Computed values

| Crystal | Symmetry | Functional | Structural energy difference relative to the Ccce form [meV per atom] |
|---|---|---|---|
| cubic AuPb<sub>4</sub> | Fd-3m | SevenNet-l3i5 (machine-learned potential) | 256.5 |